Heusler Fe2MnSi by RPA@PBEsol (remark: doubtful: it includes the strain energy of another functional's geometry) => ΔE_f -0.3 eV atom⁻¹
MoZnO4 (#88) by WC (remark: doubtful: it includes the strain energy of another functional's geometry) => ΔE_f -1.7 eV atom⁻¹; vs measured: MoZnO4 (P-1): formation enthalpy = -1139.7 kJ/mol